Simulation summary

Zn₂SnGeP₄ (#82), (0 0 1) slab, outermost layer half a plane of ZnSn, subsurface 2 P, from the bulk band edges by r2SCAN => ionization potential 4.71 eV
CaIn₂As₂ (#166), (0001) slab, outermost layer In, subsurface As, from the bulk band edges by r2SCAN+rVV10 => ionization potential 4.16 eV